First-principles data

Al2 Ga1 N2 P1 (space group P3m1), Pb(Al) center (site 3 of 4), 1-in-16 replacement / r2SCAN+SOC / substitutional energy 3.84 eV